Simulation summary

## YGa (space group Cmcm)
LDA results
density of states within about 0.4 eV of the Fermi level: 0.833 states/eV per atom

## Hf<sub>3</sub>NiGe<sub>2</sub> (space group Pnma)
HISS results
computed band gap: 0.0 eV

## La<sub>3</sub>N<sub>2</sub>S(11-20) surface (space group P-3m1), 3.8-Å-thick slab
vdW-DF3-opt1 results
density of states within about 0.2 eV of the Fermi level: 0.695 states/eV per atom

## MgPd2 (space group Pnma), (001) surface, 4.1 Å film
PBEsol results
surface energy: 1.6 J/m²

## KIrS<sub>2</sub>(11-20) surface (space group R3m), 9.2-Å-thick slab
HISS+SOC results
computed band gap: 1.7 eV

## LaNiCu<sub>2</sub>(11-20) surface (space group R3m), 6.2-Å-thick slab
r2SCAN results
work function: 3.4 eV

## Y<sub>5</sub>Ag(110) surface (space group P4/mmm), 10.0-Å-thick slab
HSEsol results
remark: doubtful: it includes the strain energy of another functional's geometry
surface energy: 1.0 J/m²

## CaPdBN (space group P4/nmm)
r2SCAN results
lattice constant a: 3.766 Å
lattice constant c: 7.591 Å
density: 5.285 g/cm³
mean distance to the nearest neighbour: 1.842 Å
shortest distance between two atoms: 1.362 Å
lab value: a = 3.774, c = 7.609 Å (tetragonal)

## CdGeO3 (space group C2/c), (001) surface, 5.3 Å film
HSE06 results
ionization energy: 7.0 eV

## W<sub>5</sub>Mo<sub>3</sub> (space group P4/mmm)
r2SCAN results
remark: doubtful
density of states within about 0.2 eV of the Fermi level: 0.428 states/eV per atom

## wurtzite AlAs
HSE06@PBE results
computed smallest direct gap: 2.500 eV
lab value: AlAs (zinc blende, F-43m): smallest direct gap 3.03 eV (300 K)

## Fr<sub>6</sub>H<sub>2</sub>BrF<sub>3</sub> (space group Cm)
PET-MAD-S 1.6 (machine-learned potential) results
shear modulus (Hill average): 4.65 GPa
Young's modulus (Hill average): 12.75 GPa
highest zone-centre vibration of the computed cell: 521.9 cm⁻¹
Poisson's ratio (Hill average): 0.371
longitudinal speed of sound in a polycrystal: 1.921 km/s
transverse speed of sound in a polycrystal: 0.871 km/s

## MgRuGa(110) surface (space group I4mm), 6.7-Å-thick slab
r2SCAN results
mean distance to the nearest neighbour: 2.572 Å
distance between the film's outermost nuclei: 4.665 Å
shortest distance between two atoms: 2.435 Å

## Rh<sub>2</sub>PtSn (space group P4/mmm), neutral Sn vacancy (V<sub>Sn</sub>), vs. pure elements, 32 atoms/cell
PBEsol results
formation energy: 3.9 eV

## Hg<sub>3</sub>ZrSe<sub>2</sub>Cl<sub>6</sub> (space group P2<sub>1</sub>/c), neutral Hg vacancy (V<sub>Hg</sub>) (site 2 of 2), periodic cell with 24 atoms
r2SCAN+D3(BJ) results
remark: doubtful
computed widest gap near the Fermi level: 1.671 eV

## CaFeSn<sub>3</sub> (space group I4mm)
r2SCAN results
density of states within about 0.4 eV of the Fermi level: 0.553 states/eV per atom
spin polarisation near the Fermi level: -37.12 %
largest spin moment on one atom: 2.238 μB

## Cr3C2 (space group Cmcm), N substituting for C (6-fold site), 1 in 12
BEEF-vdW results
remark: doubtful: it includes the strain energy of another functional's geometry
substitution energy: -0.7 eV

## chalcopyrite CdSnP2 (space group I-42d), Si substituting for Sn, 1 in 8
PBEsol results
computed widest gap near the Fermi level: 0.547 eV
computed gap between filled and empty levels: 0.547 eV
lab value: undoped CdSnP2 (chalcopyrite, I-42d): band gap 1.17 eV

## Ca<sub>2</sub>MgCo<sub>2</sub> (space group C2/m)
optB88-vdW results
density of states within about 0.4 eV of the Fermi level: 0.873 states/eV per atom
spin polarisation near the Fermi level: -34.17 %
largest spin moment on one atom: 0.870 μB

## USbS(100) surface (space group P4/nmm), 4.0-Å-thick slab
PBEsol results
mean distance to the nearest neighbour: 2.733 Å
distance between the film's outermost nuclei: 3.136 Å
shortest distance between two atoms: 2.632 Å

## Pb<sub>2</sub>Cl<sub>5</sub>F (space group I4mm)
HSE06 results
remark: doubtful: the cell and its end members may not have kept one structure
energy of mixing from PbF3 and PbCl3 in the Fm-3m structure: -9.354 meV/atom

## Sc4AlInN6 (space group Cmmm)
PBEsol results
elastic Debye temperature: 796.0 K

## SrCaPtAu(110) surface (space group F-43m), 5.1-Å-thick slab
LDA results
remark: doubtful: it includes the strain energy of another functional's geometry
surface energy: 0.7 J/m²

## Ti<sub>2</sub>PtAl<sub>3</sub> (space group P6<sub>3</sub>/mmc), neutral antisite Al on the Pt sublattice (Al<sub>Pt</sub>), periodic cell with 36 atoms
BEEF-vdW results
remark: doubtful
net spin moment of the cell: 5.163 μB

## SrMg<sub>6</sub>Au<sub>4</sub> (space group P-6m2), neutral interstitial O atom (O<sub>i</sub>), periodic cell with 33 atoms
HSE06 results
density of states within about 0.4 eV of the Fermi level: 0.340 states/eV per atom

## rhombohedral manganese zinc titanium oxide MnZnTi2O6 (space group R3, #146)
optPBE-vdW results
largest spin moment on one atom: 4.322 μB

## ScPd<sub>4</sub>As<sub>2</sub>(001) surface (space group P4<sub>2</sub>/mnm), 8.0-Å-thick slab
PBEsol results
work function: 4.8 eV

## BaTiO3 (space group Amm2), Y substituting for Ba, 1 in 8
HSE06 results
remark: doubtful: a missing or small moment may come from starting with too little spin, or none
substitution energy: 0.0 eV

## In<sub>2</sub>B<sub>2</sub>PAs<sub>3</sub>(010) surface (space group Cm), 3.7-Å-thick slab
LDA results
ionization energy: 5.4 eV

## orthorhombic Al6Mn, Bi on the Al site (site 2 of 3), on 1 of 24 sublattice sites
v2-sregTM results
density of states within about 0.4 eV of the Fermi level: 0.358 states/eV per atom

## Hf<sub>2</sub>TaC<sub>2</sub>N (space group P3m1), neutral Hf vacancy (V<sub>Hf</sub>) (next to 3 C and 3 N), vs. pure elements, 54 atoms/cell
PBEsol results
formation energy: 4.9 eV

## BaAg4As2 (space group P42/mnm), Se substituting for As, 1 in 8
PET-OMat-S (machine-learned potential) results
substitution energy: -0.8 eV